Computed values

- Hf₂GaC [R3̄m, #166], neutral C vacancy, relative to the pure elements, supercell of 28 atoms: HSE06 (remark: doubtful: it includes the strain energy of another functional's geometry) ΔEf 3.4 eV
- CaFe₂Si₂ [I4/mmm, #139]: r2SCAN+rVV10 density of states within about 0.4 eV of the Fermi energy 0.491 states/eV per atom, degree of spin polarisation around EF 17.15 %, largest local magnetic moment (spin contribution) 2.234 μB
- L12 MnNi3 [Pm-3m], Mo substituting for Ni, 16.7% Mo: optPBE-vdW (remark: doubtful) net spin magnetic moment per cell 6.539 μB, largest local magnetic moment (spin contribution) 2.772 μB
- MnAu₄Al₂ [I4/mmm, #139]: N12 density of states within about 0.4 eV of the Fermi energy 0.473 states/eV per atom, largest local magnetic moment (spin contribution) 3.230 μB
- Nb₄AgAu₁₁ [Fmm2, #42], two dopants in close proximity: PBEsol density of states within about 0.4 eV of the Fermi energy 0.544 states/eV per atom, energy change ΔE on forming the pair from isolated defects 0.038 eV
- Zr₂V₃Ir [R3̄m, #166], substitutional Pt on the Ir site, 25% Pt-doped: r2SCAN lattice constant a 5.172 Å, cell parameter along the c axis 12.85 Å, average bond length at the dopant site (6 nearest neighbors) 2.637 Å, lattice volume change on a per-atom basis 0.251 %
- SbSe₂ [R3̄m, #166], two-dimensional structure, 1L: PBEsol+D3(BJ) (remark: doubtful: it includes the strain energy of another functional's geometry) enthalpy of formation 0.0 eV atom⁻¹
- D024 TiPd₃, substitutional Au on the Ti site (site 2 of 2), 1/12 substitution: WC density of states within about 0.4 eV of the Fermi energy 0.384 states/eV per atom
- Sr₅Ca₂ [C2/m, #12], substitutional La on the Ca site, 1/8 substitution: HSE06 ΔE_sub 0.5 eV
- Ti₄SnC₂Se [P6̄m2, #187], (112̄0) slab, d_slab = 6.4 Å: r2SCAN+rVV10 work function Φ 3.8 eV
- ordered Sn₀.₅Ge₀.₅ [R3̄m, #166]: rev-vdW-DF2 density of states within about 0.4 eV of the Fermi energy 0.143 states/eV per atom
- Hf₂PdCu₂ [P4/mbm, #127], (100) slab, d_slab = 13.6 Å: vdW-DF3-opt2 density of states within about 0.2 eV of the Fermi energy 0.853 states/eV per atom
- La5Ir2Zn5 [C2/m]: PET-OMat-S (machine-learned potential) (remark: without LO-TO splitting) highest-frequency Γ mode without LO–TO splitting 199 cm-1
- Ti₂Fe [I4/mmm, #139], (110) slab, d_slab = 8.3 Å: HSE06 density of states within about 0.2 eV of the Fermi energy 0.414 states/eV per atom
- SrCo₂Sb₂ [I4/mmm, #139]: MACE-MPA-0 (machine-learned potential) (remark: doubtful: it relaxed to a cell whose proportions differ from the given one's by over 8%) average volume per atom 21 Å^3/atom
- Hf₅CoZn₄ [P4/mmm, #123]: SevenNet-l3i5 (machine-learned potential) (remark: doubtful: it relaxed to a cell whose proportions differ from the given one's by over 8%) single-crystal elastic constant C44 18.55 GPa, Voigt-Reuss-Hill Poisson ratio ν_VRH 0.415, polycrystalline longitudinal sound velocity 3.672 km s⁻¹, transverse acoustic velocity vT in polycrystalline form 1.402 km s⁻¹, Debye temperature from elastic wave velocities 182.3 K